| Crystal | Case | Functional | Remark | Average bond length for the stretching mode [Å] |
|---|---|---|---|---|
| amorphous SiO$_2$ slab bearing 4.1 OH per square nanometer of surface | band of the Si-O stretch of OH bonded to Si (mixed with the bend of OH bonded to Si; the lower in wavenumber of 2 such; one mode per cell) at the reacting site after the step O-H* + Si(nPr)Cl3 → O-Si(nPr)Cl2* + HCl, supercell cross-section 1.5 nm² | rev-vdW-DF2 | one small patch, and a learned potential made the glass; the product may have lower forms | 1.641 |